Computed values

With r²SCAN, we obtain for GeV4S8 (I-4m2) a stiffness coefficient c13 of 35.0 GPa and a stiffness coefficient c66 of 36.0 GPa.
With r²SCAN, we obtain for InRhHf (P-62m) a stiffness coefficient c33 of 195 GPa.